{"compound": "disodium tetrachloropalladate", "space_group": "P2_1/c", "method": "HSE06", "computed least direct gap [eV]": 3.07}
{"compound": "BaSeS", "space_group": "C2/m", "system": "(001) surface", "method": "r2SCAN+rVV10", "ionization energy [eV]": 5.06}